First-principles data

Crystal	Space group	Method	Result
Pr2Sm3NpN6	C2/m, No. 12	r2SCAN	nearest-neighbour Np–N distance 2.43 Å; nearest-neighbour Sm–N distance 2.50 Å; nearest-neighbour Pr–N distance 2.58 Å
V5CrGa2	I4/mmm, No. 139	r2SCAN	mean ε2 over 800–2500 nm (interband only, no Drude term) 43
Ir7Si	Fm-3m	r2SCAN	shortest Ir–Ir bond length 2.70 Å; nearest-neighbour Ir–Si distance 2.70 Å
Pd8Au	I4/mmm	r2SCAN	n(Pd 4d) per atom summed over filled states 9.3; occupied Pd 4d band center relative to the Fermi level -2.44 eV; n(Au 5d) per atom summed over filled states 9.7; occupied Au 5d band center relative to the Fermi level -4.11 eV